Calculated properties

According to HISS, the (100) facet of CdSe in Pmmn (8.6 Å film) has a calculated band gap of 2.58 eV. Experiment gives bulk CdSe (hexagonal, P63mc) a band gap of 1.74 eV.

At the r2SCAN+SOC level, the (010) facet of Ta$_{3}$W$_{2}$Mo$_{2}$ in P$\bar{1}$ (6.0 Å film) shows a calculated band gap of 0.00 eV.

At the HSE06 level, WSiO4 in I-4m2 shows a calculated band gap of 0.00 eV.

At the HSE06 level, the (110) surface of Nb2Au3 in I4/mmm (8.1 Å film) shows a calculated band gap of 0.00 eV.

According to HSE03, the (11-20) surface of Ru5Ni2 in R-3m (4.0 Å film) has a calculated band gap of 0.00 eV.

At the r2SCAN level, the (100) facet of Si$_{3}$C$_{2}$Ge in Pmn2$_{1}$ (6.2 Å film) shows a calculated band gap of 0.41 eV.

According to HSE12s, a (11$\bar{2}$0)-oriented film of TiAgIn (about 9 Å thick) has a calculated band gap of 0.00 eV.

At the r2SCAN level, the (11$\bar{2}$0) facet of MgHg$_{2}$ZnS$_{4}$ in R3m (8.0 Å film) shows a calculated band gap of 1.91 eV.

At the r2SCAN level, K$_{4}$Cu$_{2}$SbBi in Amm2 shows a calculated band gap of 1.14 eV.

At the HSE06 level, Cs$_{2}$AgPbCl$_{6}$ in Fm$\bar{3}$m shows a calculated band gap of 0.00 eV.

According to HSEsol, the (11$\bar{2}$0) facet of CuAlSe$_{2}$ in R3m (5.9 Å film) has a calculated band gap of 0.89 eV. Measurements on bulk CuAlSe2 (I-42d) find a band gap of 2.6 eV.

At the N12 level, the (10$\bar{1}$1) facet of SrCaSn$_{6}$ in R$\bar{3}$m (11.5 Å film) shows a calculated band gap of 0.00 eV.

At the rVV10 level, PtNiRu$_{2}$ in P4mm shows a calculated band gap of 0.00 eV.

According to HSE06, the (101) surface of Mg2Rh3In in P4/mmm (11.9 Å film) has a calculated band gap of 0.00 eV.

At the PBEsol level, MgMnGe in P4/nmm shows a calculated band gap of 0.00 eV.

According to HISS, MoGeSi in P4/nmm has a calculated band gap of 0.00 eV.